Simulation summary

Calculations on SnSb2O6(OH)2 in C2/m with HSE06 hybrid DFT yield a theoretical E$_g$^dir of 2.46 eV.
Calculations on rhombohedral Sr$_4$NiO$_6$ in #167 with r2SCAN meta-GGA yield a theoretical bandgap energy of 1.6 eV.